Calculated properties

| Formula | Symmetry | Theory | Result |
|---|---|---|---|
| KHgSn | C2/m | r²SCAN+rVV10 | shear modulus 13 GPa; Young's modulus 34 GPa |
| Bi2ZnTiO6 | P3 | r²SCAN+D4 | density 7.24 g/cm³; energy above competing phases 136 meV/atom |